hybrid DFT (HSE06) predicts that a disordered solid solution of Ga₀.₇₅₄Al₀.₂₄₆P (space group F4̄3m) has a band gap from the valence band maximum to the conduction band edge near k = (0.85, 0, 0) of 2.31 eV.

hybrid DFT (HSE06) gives a disordered solid solution of GaN₀.₀₃₃P₀.₉₆₇ (space group P6₃mc) a band gap from the valence band maximum to the conduction band edge near k = (0.45, 0, 0.33) of 2.22 eV.

hybrid DFT (HSE06) gives a disordered solid solution of SrMg₂Sb₁.₄₇₆As₀.₅₂₄ (space group P3̄m1) a band gap from the valence band maximum to the conduction band edge near k = (0, 0.42, 0.38) of 1.82 eV.

hybrid DFT (HSE06) predicts that a disordered solid solution of Zn₂MoO₄(Se₀.₇Te₀.₃O₃) (space group P2₁) has a band gap to the lowest conduction band at (0, 0.5, 0.5) on the Brillouin zone boundary of 5.12 eV.

hybrid DFT (HSE06) predicts that a disordered solid solution of Ga₀.₇₅In₀.₂₅Se (space group P6₃/mmc) has an energy of the lowest conduction band at M above the valence-band top of 1.81 eV.

hybrid DFT (HSE06) predicts that a random alloy of Sr0.25Ca0.75Ta2O6 (space group Pnma) has a band gap from the valence band maximum to the conduction band edge near k = (0, 0.25, 0) of 5.32 eV.

hybrid DFT (HSE06) gives a disordered solid solution of Sc₀.₂Y₁.₈Si₂O₇ (space group C2/m) a band gap to the lowest conduction band at (0, 1, 0) on the Brillouin zone boundary of 6.76 eV.

hybrid DFT (HSE06) predicts that a disordered solid solution of Nb₁.₅Ta₀.₅O₅ (space group C2/c) has a band gap from the valence band maximum to the conduction band edge near k = (0.17, 0.44, −0.08) of 4.28 eV, a band gap to the lowest conduction band at (0.5, 0.5, 0) on the Brillouin zone boundary of 4.29 eV, a band gap from the valence band maximum to the conduction band edge near k = (0, 0.56, 0) of 4.29 eV and a band gap to the lowest conduction band at (1, 0, 0) on the Brillouin zone boundary of 4.41 eV.

hybrid DFT (HSE06) predicts that a disordered solid solution of CuGa₀.₆₂₅Al₀.₃₇₅Te₂ (space group I4̄2d) has a band gap to the lowest conduction band at (0.5, 0.5, 0) on the Brillouin zone boundary of 1.74 eV and a band gap from the valence band maximum to the conduction band edge near k = (0.06, 0, 1) of 1.88 eV.

hybrid DFT (HSE06) gives a disordered solid solution of PdSe₁.₅S₀.₅ (space group Pbca) a band gap from the valence band maximum to the conduction band edge near k = (0.29, 0.36, 0) of 0.84 eV.

hybrid DFT (HSE06) predicts that a disordered solid solution of Zn₀.₅Cd₀.₅GeP₂ (space group I4̄2d) has a band gap from the valence band maximum to the conduction band edge near k = (0.14, 0, 1) of 1.96 eV.

hybrid DFT (HSE06) gives a disordered solid solution of In₀.₉Ga₀.₁TaO₄ (space group P2/c) a band gap from the valence band maximum to the conduction band edge near k = (0.29, 0.49, 0.35) of 5.54 eV, a band gap to the lowest conduction band at (0, 0.5, 0) on the Brillouin zone boundary of 5.61 eV and an energy gap to the conduction band edge at the Γ point of 5.70 eV.

hybrid DFT (HSE06) gives a random alloy of ZnSn0.375Si0.625P2 (space group I-42d) a band gap from the valence band maximum to the conduction band edge near k = (0.07, 0, 1) of 1.98 eV.

hybrid DFT (HSE06) predicts that a random alloy of IrAs0.75P2.25 (space group Im-3) has an energy separation between the VBM and the lowest conduction band at the P point of 0.98 eV and an energy separation between the VBM and the lowest conduction band at the H point of 1.09 eV.

hybrid DFT (HSE06) predicts that a disordered solid solution of Sc₀.₃₅Ga₀.₆₅TaO₄ (space group P2/c) has a band gap from the valence band maximum to the conduction band edge near k = (0.12, 0, 0.36) of 5.47 eV, a band gap to the lowest conduction band at (0, 0.5, 0) on the Brillouin zone boundary of 5.72 eV, a band gap from the valence band maximum to the conduction band edge near k = (0.29, 0.49, 0.35) of 5.77 eV, a band gap from the valence band maximum to the conduction band edge near k = (0.05, 0.5, 0.34) of 5.78 eV and a band gap from the valence band maximum to the conduction band edge near k = (0.36, 0, −0.39) of 5.85 eV.

hybrid DFT (HSE06) gives a disordered solid solution of Zn₀.₇₅Mg₀.₂₅SiP₂ (space group I4̄2d) a band gap from the valence band maximum to the conduction band edge near k = (0.1, 0, 1) of 2.18 eV.

hybrid DFT (HSE06) predicts that a disordered solid solution of ZrS₁.₅Se₁.₅ (space group P2₁/m) has a band gap to the lowest conduction band at (0.5, 0, 0) on the Brillouin zone boundary of 1.65 eV and a band gap to the lowest conduction band at (0.5, 0, −0.5) on the Brillouin zone boundary of 1.71 eV.

hybrid DFT (HSE06) predicts that a random alloy of Cu1.5Ag1.5AsS4 (space group Pmn21) has a band gap from the valence band maximum to the conduction band edge near k = (0, 0, 0.34) of 1.43 eV and a band gap to the lowest conduction band at (0, 0, 0.5) on the Brillouin zone boundary of 1.47 eV.

hybrid DFT (HSE06) predicts that a disordered solid solution of Ag₁.₅Cu₁.₅PSe₄ (space group Pmn2₁) has a band gap from the valence band maximum to the conduction band edge near k = (0, 0, 0.37) of 1.45 eV.

hybrid DFT (HSE06) predicts that a disordered solid solution of Cu₂Si₀.₇₅Ge₀.₂₅Se₃ (space group Cc) has a band gap to the lowest conduction band at (0, 1, 0) on the Brillouin zone boundary of 1.34 eV.

hybrid DFT (HSE06) predicts that a disordered solid solution of B₀.₅Ga₁.₅Se₃ (space group Cc) has a band gap from the valence band maximum to the conduction band edge near k = (0.36, 1, −0.37) of 2.19 eV, a band gap to the lowest conduction band at (0.5, 0.5, −0.5) on the Brillouin zone boundary of 2.43 eV and a band gap to the lowest conduction band at (0, 1, 0) on the Brillouin zone boundary of 2.59 eV.

hybrid DFT (HSE06) gives a disordered solid solution of As₂S₂.₈₃₃O₀.₁₆₇ (space group P2₁/c) an energy gap to the conduction band edge at the Γ point of 2.85 eV and a band gap from the valence band maximum to the conduction band edge near k = (0.03, 0, 0.38) of 2.91 eV.

hybrid DFT (HSE06) gives a disordered solid solution of ZnSiP₀.₅As₁.₅ (space group I4̄2d) a band gap from the valence band maximum to the conduction band edge near k = (0.07, 0, 1) of 1.95 eV and a band gap to the lowest conduction band at (0.5, 0.5, 0) on the Brillouin zone boundary of 2.17 eV.

hybrid DFT (HSE06) predicts that a disordered solid solution of CuB₀.₈₇₅Ga₀.₁₂₅Se₂ (space group I4̄2d) has a band gap from the valence band maximum to the conduction band edge near k = (0.23, 0, 1) of 2.61 eV.

hybrid DFT (HSE06) predicts that a disordered solid solution of Sc₀.₉Y₀.₁VO₄ (space group I4₁/a) has a band gap from the valence band maximum to the conduction band edge near k = (0.55, 0.38, 0) of 4.07 eV and a band gap from the valence band maximum to the conduction band edge near k = (0.01, 0.27, 1) of 4.25 eV.

hybrid DFT (HSE06) gives a disordered solid solution of ZnSi₀.₁₀₇Ge₀.₈₉₃As₂ (space group I4̄2d) a band gap to the lowest conduction band at (0.5, 0.5, 0) on the Brillouin zone boundary of 1.37 eV.

hybrid DFT (HSE06) predicts that a disordered solid solution of As₂Te₀.₇₂₂Se₂.₂₇₈ (space group C2/m) has a band gap from the valence band maximum to the conduction band edge near k = (0.62, 0, −0.49) of 0.97 eV, a band gap from the valence band maximum to the conduction band edge near k = (0.03, 0, 0.31) of 0.99 eV, a band gap from the valence band maximum to the conduction band edge near k = (0.26, 0, −0.47) of 1.00 eV and a band gap to the lowest conduction band at (1, 0, 0) on the Brillouin zone boundary of 1.14 eV.

hybrid DFT (HSE06) predicts that a random alloy of Ta0.5Nb0.5ON (space group P21/c) has an energy gap to the conduction band edge at the Γ point of 3.03 eV and a band gap from the valence band maximum to the conduction band edge near k = (0.42, 0.15, 0.4) of 3.26 eV.

hybrid DFT (HSE06) predicts that a disordered solid solution of As₀.₂₅Bi₁.₇₅S₃ (space group Pnma) has a band gap from the valence band maximum to the conduction band edge near k = (0, 0.26, 0) of 2.20 eV and a band gap to the lowest conduction band at (0.5, 0, 0.5) on the Brillouin zone boundary of 2.25 eV.

hybrid DFT (HSE06) gives a disordered solid solution of In₀.₆₅Sc₀.₃₅NbO₄ (space group P2/c) a band gap from the valence band maximum to the conduction band edge near k = (0.04, 0.5, −0.13) of 4.94 eV, a band gap from the valence band maximum to the conduction band edge near k = (0.16, 0, 0.49) of 5.00 eV, a band gap from the valence band maximum to the conduction band edge near k = (0.07, 0, −0.35) of 5.08 eV, an energy gap to the conduction band edge at the Γ point of 5.10 eV, a band gap from the valence band maximum to the conduction band edge near k = (0.23, 0, −0.4) of 5.11 eV and a band gap from the valence band maximum to the conduction band edge near k = (0, 0.5, 0.33) of 5.14 eV.

hybrid DFT (HSE06) predicts that a disordered solid solution of LuTa₀.₅Nb₀.₅O₄ (space group C2/c) has a band gap from the valence band maximum to the conduction band edge near k = (0.01, 0.2, 0.35) of 5.37 eV, a band gap to the lowest conduction band at (0, 1, 0) on the Brillouin zone boundary of 5.40 eV, a band gap from the valence band maximum to the conduction band edge near k = (0.2, 1, −0.14) of 5.46 eV and a band gap from the valence band maximum to the conduction band edge near k = (0.59, 0, −0.61) of 5.56 eV.

hybrid DFT (HSE06) gives a disordered solid solution of Ca₀.₂₅Ba₀.₇₅MoO₄ (space group I4₁/a) a band gap from the valence band maximum to the conduction band edge near k = (0.38, 0.36, 1) of 5.56 eV.